Relaxed structures from a DFT study of these cases:
- bis(cyclopentadienyl)dimethylhafnium adsorbed on a full inhibitor layer of butanethiol (bound by BuSH → C4H9S* + ½ H2; 6.1 per nm²) on bare W(110)
- the reaction [C4H9S]* + HfCp2Me2 → Me* + [C4H9S]Hf(C5H5)2Me (HfCp2Me2 = bis(cyclopentadienyl)dimethylhafnium) at a full inhibitor layer of butanethiol (bound by BuSH → C4H9S* + ½ H2; 6.1 per nm²) on bare W(110)
- the reaction HfCp2Me2 → Hf(C5H5)2Me* + Me* (HfCp2Me2 = bis(cyclopentadienyl)dimethylhafnium) at a full inhibitor layer of butanethiol (bound by BuSH → C4H9S* + ½ H2; 6.1 per nm²) on bare W(110)
- bis(cyclopentadienyl)dimethylhafnium adsorbed on a full inhibitor layer of butanethiol (bound by BuSH → C4H9S* + ½ H2; 6.1 per nm²), less one molecule per cell, on bare W(110)
- the reaction HfCp2Me2 → Hf(C5H5)2Me* + Me* (HfCp2Me2 = bis(cyclopentadienyl)dimethylhafnium) at a full inhibitor layer of butanethiol (bound by BuSH → C4H9S* + ½ H2; 6.1 per nm²), less one molecule per cell, on bare W(110)
- the reaction [C4H9S]* + HfCp2Me2 → Me* + [C4H9S]Hf(C5H5)2Me (HfCp2Me2 = bis(cyclopentadienyl)dimethylhafnium) at a full inhibitor layer of butanethiol (bound by BuSH → C4H9S* + ½ H2; 6.1 per nm²), less one molecule per cell, on bare W(110)

They can include metastable forms and reference structures, such as a clean host or a free molecule. Learned potentials proposed many of the starting structures, and made any amorphous part.

A slab (C44H88HfS8W84), relaxed in r2SCAN+rVV10 with the first 42 atoms held:
225
Lattice="12.9382 0 0 -5.9863 11.47 0 0 0 32.5" pbc="T T F"
W 3.862 0.273 6
W 11.586 0.819 6
W 6.373 1.365 6
W 1.159 1.912 6
W 8.883 2.458 6
W 3.669 3.004 6
W -1.545 3.55 6
W 6.179 4.096 6
W 0.965 4.643 6
W 8.69 5.189 6
W 3.476 5.735 6
W -1.738 6.281 6
W 5.986 6.827 6
W 0.772 7.374 6
W 8.497 7.92 6
W 3.283 8.466 6
W -1.931 9.012 6
W 5.793 9.558 6
W 0.579 10.104 6
W -4.635 10.651 6
W 3.09 11.197 6
W 0 0 8.235
W 7.724 0.546 8.235
W 2.51 1.092 8.235
W 10.235 1.639 8.235
W 5.021 2.185 8.235
W -0.193 2.731 8.235
W 7.531 3.277 8.235
W 2.317 3.823 8.235
W 10.042 4.37 8.235
W 4.828 4.916 8.235
W -0.386 5.462 8.235
W 7.338 6.008 8.235
W 2.124 6.554 8.235
W -3.09 7.101 8.235
W 4.635 7.647 8.235
W -0.579 8.193 8.235
W 7.145 8.739 8.235
W 1.931 9.285 8.235
W -3.283 9.832 8.235
W 4.441 10.378 8.235
W -0.772 10.924 8.235
W 3.858 0.274 10.454
W 11.581 0.811 10.477
W 6.375 1.355 10.458
W 1.161 1.911 10.489
W 8.881 2.464 10.463
W 3.675 3.007 10.471
W -1.547 3.553 10.488
W 6.169 4.099 10.46
W 0.959 4.632 10.478
W 8.693 5.186 10.454
W 3.465 5.731 10.491
W -1.738 6.288 10.471
W 5.98 6.828 10.466
W 0.774 7.362 10.492
W 8.487 7.917 10.459
W 3.28 8.461 10.454
W -1.924 9.004 10.46
W 5.801 9.568 10.485
W 0.582 10.099 10.466
W -4.628 10.652 10.463
W 3.094 11.208 10.485
W 7.715 0.554 12.616
W 2.522 1.086 12.618
W -0.194 2.729 12.608
W 7.512 3.265 12.636
W 10.031 4.376 12.617
W 4.82 4.926 12.642
W 7.334 5.998 12.649
W 2.145 6.588 12.615
W -0.567 8.191 12.642
W 7.156 8.734 12.617
W -3.284 9.809 12.637
W 4.412 10.329 12.618
W -0.779 10.916 12.65
W 5.015 2.166 12.654
W -3.103 7.087 12.655
W 4.628 7.626 12.684
W 1.916 9.27 12.684
W 10.229 1.642 12.762
W 2.319 3.809 12.759
W -0.4 5.457 12.761
W -5.981 11.467 12.763
S 11.169 0.131 14.498
S 9.055 3.119 14.534
S 4.158 3.49 14.535
S -1.532 6.942 14.538
S 6.386 7.279 14.49
S 0.796 10.671 14.492
S -4.13 11.11 14.533
S 0.575 3.996 14.575
H 6.597 1.274 15.695
H 8.304 8.06 15.708
H 3.777 0.384 15.776
H 0.34 1.901 15.794
H -1.174 2.809 15.781
H 6.025 4.353 15.796
H 8.838 5.184 15.753
H -1.613 9.009 15.781
C 7.134 0.353 15.94
H 8.206 0.565 15.932
H 2.475 1.578 15.888
C -0.098 2.89 15.947
C 9.437 4.29 15.949
H 10.492 4.567 15.878
H 4.605 5.416 15.936
C 7.237 8.109 15.949
H -0.019 8.232 15.925
H 4.603 8.983 15.851
H 3.124 9.883 15.858
C 2.706 0.512 15.961
C 4.947 4.38 15.986
C -1.098 8.064 15.978
H 6.931 9.157 15.951
C 4.862 11.071 16.274
C 4.078 9.781 16.386
H 10.328 0.451 16.728
H 5.857 10.999 16.726
H 4.821 2.636 17.23
H 7.187 6.343 17.163
H -2.588 7.169 17.235
C 6.884 7.395 17.236
H -0.388 10.985 17.179
C 0.687 11.193 17.237
H 9.628 2.658 17.331
H 8.032 3.374 17.288
C 0.248 3.491 17.294
C 9.101 3.62 17.265
C 4.554 3.699 17.28
C -1.521 7.417 17.281
H -3.48 10.308 17.289
H -4.835 11.415 17.329
C -3.739 11.374 17.27
H 1.336 3.597 17.377
H 3.463 3.733 17.387
H -0.159 4.507 17.351
H -0.991 6.465 17.398
H 3.562 7.249 17.407
H 5.796 7.386 17.363
H 2.067 8.162 17.42
H 1.176 10.221 17.366
C 3.831 9.363 17.833
C 3.037 8.064 17.915
H 6.467 1.565 18.335
H 8.617 8.03 18.346
H 3.938 0.579 18.412
H 0.152 1.661 18.42
H 2.577 1.671 18.45
H 11.58 2.546 18.364
H 6.288 4.291 18.407
H -2.405 4.736 18.414
H 8.936 5.438 18.399
H -1.787 9.244 18.388
H 4.786 9.251 18.358
H 3.299 10.159 18.368
C 2.845 0.609 18.482
C 6.963 0.595 18.455
H 8.039 0.811 18.496
C -0.275 2.669 18.468
C 5.197 4.34 18.506
C 9.469 4.484 18.465
H 4.946 5.405 18.53
C 7.528 8.032 18.464
C -1.245 8.298 18.496
H -0.182 8.561 18.516
H 7.235 9.087 18.518
H 2.863 7.764 18.952
H 7.396 6.258 19.713
H -0.533 11.165 19.733
C 2.386 0.004 19.8
H 5.008 2.617 19.819
C 0.052 3.315 19.808
C 4.764 3.682 19.81
C 9.168 3.808 19.794
C 7.137 7.319 19.753
H -2.688 7.358 19.824
C -1.628 7.627 19.809
C 0.533 11.405 19.755
H 1.301 0.087 19.908
H 9.755 2.89 19.897
H 8.111 3.534 19.874
H 3.683 3.771 19.95
H -0.359 4.327 19.86
H 6.059 7.387 19.918
H -3.344 10.412 19.86
H 1.078 10.472 19.918
H 11.658 0.794 20.033
H 1.133 3.389 19.952
H -1.055 6.709 19.958
C 5.155 11.462 20.537
H 6.693 0.582 20.619
H 9.411 4.459 20.637
H 7.637 7.748 20.625
H 2.836 0.507 20.659
H -0.354 2.749 20.65
H 5.249 4.145 20.672
H -1.437 8.281 20.663
H 9.084 0.799 20.782
H 6.745 9.925 20.771
C 5.72 10.223 20.922
C 3.8 11.464 20.929
C 4.717 9.463 21.558
C 3.531 10.236 21.577
H 4.837 8.478 21.98
H 2.586 9.939 22.009
H 0.656 1.229 22.233
H 9.851 2.738 22.3
H -5.035 11.014 22.627
C 0.392 0.433 22.939
Hf 5.153 11.444 23.058
C 10.047 2.205 23.217
H 8.199 0.984 23.495
C 9.175 1.28 23.849
H -0.863 2.921 23.785
H 0.775 0.739 23.918
C 11.213 2.313 24.008
H 6.071 8.994 24.073
C 5.35 9.718 24.472
H 4.417 9.169 24.644
C 9.808 0.822 25.026
C 11.069 1.452 25.117
H 5.716 10.041 25.451
H 9.414 0.094 25.717
H 11.809 1.277 25.883
